DFT results

formula	case	theory	remark	result
the aqueous equilibrium [Mn(HO2)(H2O)5]²⁺ + HO2⁻ ⇌ [Mn(HO2)2(H2O)4]⁺ + H2O	ligand, in any protonation state: peroxide	r2SCAN-D4/SMD//B3LYP-D4 with 12 explicit outer waters	the same calculation in ωB97M-V/SMD missed its lab check; the method's mean absolute error on like measurements is 1.9 log units; spin-contaminated	log10 of the stability constant at 25 °C 7.9
aqueous-phase ligand substitution [Zn(H2O)6]²⁺ + C5H8NO2⁻ → [Zn(C5H8NO2)(H2O)4]⁺ + 2 H2O	ligand, in any protonation state: L-prolinate	ωB97M-V/SMD//B3LYP-D4 with 12 explicit outer waters	this method missed its lab check; the method's mean absolute error on like measurements is 1.8 log units	log10 of the stability constant at 25 °C 7.8; standard reaction free energy ΔG° at 25 °C -44.8 kJ/mol
aqueous equilibrium [Ag(NH3)3]⁺ + NH3 ⇌ [Ag(NH3)4]⁺	-	r2SCAN-D4/SMD//B3LYP-D4 with no outer waters	the same calculation in ωB97M-V/SMD missed its lab check; the method's mean absolute error on like measurements is 8.8 log units	log10 of the stability constant at 25 °C -1.7
the aqueous equilibrium [Zn(NH3)4]²⁺ + NH3 ⇌ [Zn(NH3)5]²⁺	-	ωB97M-V/SMD//B3LYP-D4 with no outer waters	this method missed its lab check; the method's mean absolute error on like measurements is 8.1 log units	log10 of the stability constant at 25 °C -1.1; standard reaction free energy ΔG° at 25 °C 6.4 kJ/mol
the aqueous equilibrium [Ru(H2O)6]²⁺ + C2H3O2⁻ ⇌ [Ru(C2H3O2)(H2O)5]⁺ + H2O	ligand, in any protonation state: acetate	DLPNO-CCSD(T)/CBS//B3LYP-D4 plus ωB97M-V/SMD solvation with no outer waters	the same calculation in ωB97M-V/SMD missed its lab check; the method's mean absolute error on like measurements is 9.5 log units	log10 of the stability constant at 25 °C 8.8
complex formation step CH5N + [In(H2O)6]³⁺ ⇌ [In(CH5N)(H2O)5]³⁺ + H2O in aqueous medium	ligand, in any protonation state: methylamine	PBE0-D3(BJ)/SMD//B3LYP-D4 with no outer waters	the same calculation in ωB97M-V/SMD missed its lab check; the method's mean absolute error on like measurements is 8.8 log units	log10 of the stability constant at 25 °C 7.5
the aqueous equilibrium [SnF(H2O)3]⁺ + F⁻ ⇌ [SnF2(H2O)] + 2 H2O	-	PBE0-D3(BJ)/SMD//B3LYP-D4 with no outer waters	the same calculation in ωB97M-V/SMD missed its lab check; the method's mean absolute error on like measurements is 8.8 log units	log10 of the stability constant at 25 °C 19.9
complex formation step C7H6N2 + [Ru(H2O)6]³⁺ ⇌ [Ru(C7H6N2)(H2O)5]³⁺ + H2O in aqueous medium	ligand, in any protonation state: benzimidazole	r2SCAN-D4/SMD//B3LYP-D4 with no outer waters	the same calculation in ωB97M-V/SMD missed its lab check; the method's mean absolute error on like measurements is 8.8 log units	log10 of the stability constant at 25 °C 11.6
[Cr(H2O)6]³⁺(aq) + C2H2N3⁻(aq) ⇌ [Cr(C2H3N3)(OH)(H2O)4]²⁺(aq) + H2O	ligand, in any protonation state: 1,2,4-triazole	PBE0-D3(BJ)/SMD//B3LYP-D4 with 12 explicit outer waters	the same calculation in ωB97M-V/SMD missed its lab check; the method's mean absolute error on like measurements is 2.2 log units	log10 of the stability constant at 25 °C 8.1
reaction [Au(H2O)2]⁺ + CH4N2S ⇌ [Au(CH4N2S)(H2O)]⁺ + H2O in aqueous solution	ligand, in any protonation state: thiourea	ωB97M-V/SMD//B3LYP-D4 with 12 explicit outer waters plus a DLPNO-CCSD(T) correction found without them	the same calculation in ωB97M-V/SMD missed its lab check; the method's mean absolute error on like measurements is 2.3 log units; a structure keeps a stray imaginary mode	log10 of the stability constant at 25 °C 16.4
the aqueous equilibrium [AsCl3] + Cl⁻ ⇌ [AsCl4]⁻	-	ωB97M-V/C-PCM//B3LYP-D4 with no outer waters	the same calculation in ωB97M-V/SMD missed its lab check	log10 of the stability constant at 25 °C 0.6
aqueous equilibrium [In(HO2)(H2O)5]²⁺ + HO2⁻ ⇌ [In(HO2)2(H2O)5]⁺	ligand, in any protonation state: peroxide	PBE0-D3(BJ)/SMD//B3LYP-D4 with no outer waters	the same calculation in ωB97M-V/SMD missed its lab check; the method's mean absolute error on like measurements is 8.8 log units	log10 of the stability constant at 25 °C 11.6